DFT results

crystal	space group	case	method	remark	result
bare Mo(110) versus hydroxylated monoclinic ZrO2(-111), with 4.5 bridging OH per nm²	-	initial uptake of Mo(C6H6)2 with no inhibitor, precursor at 10 Pa	transition-state theory on rev-vdW-DF2//r2SCAN+rVV10 (no better than guessing on published processes)	this method missed its lab check on sticking probabilities; first steps on ideal surfaces, not a film's selectivity; this approach missed its lab check on selectivity; uptake on Mo(110) may be too high; uptake on ZrO2 is rough	log10(R_Mo(110)/R_ZrO$_2$) for uptake at 150 °C 23.2; log10(R_Mo(110)/R_ZrO$_2$) for uptake at 250 °C 19.6; log10(R_Mo(110)/R_ZrO$_2$) for uptake at 350 °C 17.1
bare C54-TiSi2(001)	-	reaction MoO2Cl2 → MoOCl2* + O* at a full inhibitor layer of butanal (bound by butanal → C4H7O* + H*; 3.8 per nm²), 1.57 nm² cell	r2SCAN+rVV10	not checked against measurements; other bonds change too; the inhibitors move aside, over an unknown barrier; the slab has a lower form	adsorbed-product state energy with respect to the isolated reactants -2.59 eV
amorphous HfO2 with 6.7 OH per nm²	-	reaction O-H* + HfCp(NMe2)3 → O-Hf(C5H5)(NMe2)2* + HNMe2 (HfCp(NMe2)3 = (cyclopentadienyl)tris(dimethylamido)hafnium) at a full inhibitor layer of methanethiol (bound by MeSH + OH* → CH3S* + H2O; 3.3 per nm²), less one molecule per cell,, 1.19 nm² cell, gas at 10 Pa	transition-state theory on ωB97M-V//r2SCAN+rVV10	not checked against measurements; one patch of a glass that a learned potential made; with estimated vibrations	E$_a$(from adsorbed state, 250 °C) in the Arrhenius rate law 0.38 eV; log10 of the forward rate constant from the adsorbed state (s⁻¹) at 250 °C 6.7; decadic logarithm of the reaction probability per incident molecule at 250 °C -0.3
wurtzite AlN with Be on 16.7% of the cation sites and Sn on 16.7% of the cation sites	-	stress-free, one quasi-random Al32Be8Sn8N48 cell, single domain	DFT-r2SCAN	the same calculation in r2SCAN+rVV10 missed its lab check	piezoelectric charge coefficient (d33) 5.3 pm/V; piezoelectric charge coefficient (d31) -2.2 pm/V; piezoelectric charge coefficient (d15) -2.4 pm/V; d$_{33,f}$ with in-plane substrate clamping, along c 3.95 pm/V
Ta	Im-3m, no. 229	Cl bound to a monovacancy, vacancies in thermal equilibrium, Cl$_2$ partial pressure of 1 bar, neglecting compound formation	PBEsol on rescaled r2SCAN geometries	not checked against measurements	log₁₀ c$_{eq}$ (dissolved Cl atoms per host atom, T = 100 °C) -23.6; log₁₀ c$_{eq}$ (dissolved Cl atoms per host atom, T = 400 °C) -14.7; log₁₀ c$_{eq}$ (dissolved Cl atoms per host atom, T = 800 °C) -10.5
amorphous Si2N2O with 1.7 NH2, 3.4 OH and 3.4 NH per nm²	-	reaction N-H* + MoF6 → N-MoF5* + HF, 1.18 nm² cell, gas at 10 Pa	transition-state theory on r2SCAN+rVV10	this method missed its lab check on sticking probabilities; includes a surface proton's move; its edge-sharing tetrahedra may be unusually reactive; one patch of a glass that a learned potential made; other bonds change too; the adsorbed by-product has given its proton to another atom; the slab has a lower form; with estimated vibrations	log10(net TOF / s⁻¹) at 150 °C, without competing reactions 0.6; log10(net TOF / s⁻¹) at 250 °C, without competing reactions 0.4; log10(net TOF / s⁻¹) at 350 °C, without competing reactions 0.1; log10(net TOF / s⁻¹) at 450 °C, without competing reactions -0.1
MgO	-	Zn at an interstitial site, defect charge +2, concentration 1e20 cm⁻³, carrier-phonon scattering not included	PBEsol (partly with r2SCAN force constants) + T-matrix and Boltzmann transport	the same calculation in r2SCAN missed its lab check on dopants that give free carriers; the defect's scattering is probably a little low	mean defect-induced phonon scattering rate at 2 THz 570 ns⁻¹; mean defect-induced phonon scattering rate at 3 THz 640 ns⁻¹; mean defect-induced phonon scattering rate at 4 THz 330 ns⁻¹; mean defect-induced phonon scattering rate at 6 THz 320 ns⁻¹; mean defect-induced phonon scattering rate at 8 THz 200 ns⁻¹; mean defect-induced phonon scattering rate at 12 THz 320 ns⁻¹
gaseous Ru(chd)(CO)	-	name: carbonyl(1,3-cyclohexadiene)ruthenium	ωB97M-V without VV10//ωB97X-D3(BJ)	-	permanent dipole moment 2.81 D
InGaZnO$_4$	P2/m, no. 10	Ga-site Ag, Ga and Zn ordered in rows, charge +1, spin 1/2, about Cs symmetry, nucleus: Ga with 5 O at 1.89 to 2.14 Å, 2.14 Å from the atom with the most spin	DFT-HSE06	the isotropic part lacks core polarization	A$_{iso}$(⁶⁹Ga) -45.8 MHz; Ga-69 dipolar hyperfine constant A$_{dip}$ (A∥ = A$_{iso}$ + 2A_dip) -0.39 MHz
Ta$_2$C	P-3m1, no. 164	Ta-site Al	PBEsol on r2SCAN geometries	not checked against measurements	solution energy of Al relative to bulk Al and bulk Ta 1.81 eV
decomposition of chemisorbed or physisorbed NiI$_2$ to surface-bound NiI and I on Al/Ni-terminated NiAl(110)	-	-	r2SCAN+rVV10//rev-vdW-DF2	the same calculation in rev-vdW-DF2 missed its lab check	intrinsic activation energy of the surface step, from the adsorbed reactant 0.44 eV
WO$_2$F$_2$/W(110)	-	-	rev-vdW-DF2	this method missed its lab check	adsorption energy E$_{ads}$ (negative = bound) -3.74 eV; formation energy w.r.t. W(s) + HF(g) + H$_2$O(g) + H$_2$(g) -4.51 eV